DFT results

When Rb<sub>3</sub>BiS<sub>4</sub> (space group I-43m) is calculated with r²SCAN, the orientationally averaged effective hole mass (harmonic average) is 2.185 m0.

We ran LDA on InGeTe<sub>3</sub> (space group R-3) (remark: doubtful) and found that its orientationally averaged effective hole mass (harmonic average) is 0.309 m0.